| Formula | Space group | System | Functional | ε(+/−) − Ev [eV] | Ec − ε(+/−) [eV] |
|---|---|---|---|---|---|
| HgP2 | Pna21 | O on P's site, site 4a at 0.01 0.73 0.15 | DD-RSH-CAM | 1.16 | 0.72 |